Computed values

hydroxylated m-HfO₂(001) at a bridging OH coverage of 7.6 nm⁻², B atom (bonded to 3 Cl, and to O of the surface) of intact adsorbed BCl3, surface coverage 0.95 nm⁻² | r2SCAN ΔSCF on r2SCAN+rVV10 geometries (remark: its lab check passed, but had no case like this) | core-level B 1s binding energy (from the vacuum level of the adsorbate-free surface, calibrated to one measured line) 197.98 eV